| Formula | System | Theory | Remark | Core-level Cl 2p3/2 binding-energy shift (relative to Cl bonded to Ti in gaseous TiCl4) [eV] | Initial-state part of the Cl 2p3/2 shift (relative to Cl bonded to Ti in gaseous TiCl4) [eV] | Final-state (screening) part of the Cl 2p3/2 shift (relative to Cl bonded to Ti in gaseous TiCl4) [eV] |
|---|---|---|---|---|---|---|
| bare monoclinic HfO2(001) | Cl atom (bonded to Ti; one of 2 alike) of intact adsorbed TiCl4, coverage 0.95 per nm² | r2SCAN ΔSCF on r2SCAN+rVV10 geometries | not checked against measurements; the surface is metastable, as it has a lower form; at best metastable, as a reacted form is lower | -1.57 | -0.41 | -1.16 |